formula	space group	theory	net magnetic moment μ [Bohr magnetons per atom]
IrTe4	P2/m, No. 10	vdW-DF-cx	0.00
MgW6O12	R-3, No. 148	DFT (r2SCAN)	0.00
Cu2Ge2Te3	R-3m, No. 166	DFT (r2SCAN)	0.00
Nb12ZnSb3	Fm-3, No. 202	revTPSS	0.00
AlRhO3	C2/m, No. 12	DFT (r2SCAN)	0.00
GeTe3	P3m1, No. 156	DFT (r2SCAN)	0.00
PbIn8O8	Fm-3m	DFT (r2SCAN)	0.00
Co7Si6O12Cl14	P-3, No. 147	r²SCAN+U+rVV10	0.00
Ta2WRe	P4/nmm, No. 129	DFT (r2SCAN)	0.00
Mg5ZnSb4	Pm, No. 6	DFT (r2SCAN)	0.00
Li3CuS8	P21212, No. 18	DFT (r2SCAN)	0.00
ScZr4NbN6	C2/m	DFT-PBEsol	0.00
Ba15SrBi8Al8O48	F-43m, No. 216	DFT (r2SCAN)	0.00
BaSr4Ti8Sn3O24	Pmm2, No. 25	SCAN	0.00
Cs3ReO5	P212121, No. 19	r²SCAN0	0.00
RuS	P63/mmc, No. 194	DFT (r2SCAN)	0.00
MoReO6	Fm-3m, No. 225	r²SCAN+U	0.00
KNaMo2O4	P63/mmc, No. 194	r²SCAN+U	0.00
PClF4	Cmcm, No. 63	r²SCAN+rVV10	0.00
Mn8GeSbTe4	Cmmm	DFT (r2SCAN)	0.00
ScAsO4	Cmmm, No. 65	DFT (r2SCAN)	0.00
NbC8	P6/mmm	DFT (r2SCAN)	0.21
K2ZnI4	P21	r²SCAN+rVV10	0.00
RbAg2TaTe4	Pna21	DFT (r2SCAN)	0.00